crystal & system & theory & remark & O 1s core ionization energy (relative to the vacuum level of the surface with no adsorbate, calibrated using one experimental peak) [eV] & O 1s CLS relative to the substrate component [eV] \\
\hline
pristine monoclinic HfO$_2$(001) & O atom (bonded to C; 3.0 Å above the adsorbate-free surface's top heavy atom; one of 3 alike) of intact adsorbed Mo(CO)6, adsorbate coverage of 0.95 per nm² & HSE06 ΔSCF on r2SCAN+rVV10 geometries & its lab check passed, but had no case like this; the surface is metastable, as it has a lower form; a bond of the surface opens & 538.40 & 2.36 \\
α-cristobalite SiO2(101) with 4.9 single silanols per nm² & surface O atom (bonded to Si, and to Y of the adsorbate; accepting an H bond from O; 0.3 Å below the adsorbate-free surface's top heavy atom) beside the adsorbed product of the step O-H* + Y(MeCp)3 → O-Y(MeCp)2* + MeCpH, coverage 0.61 per nm² & PBEsol ΔSCF on r2SCAN+rVV10 geometries & its lab check passed, but had no case like this; the product may have lower forms & 535.83 & -2.11 \\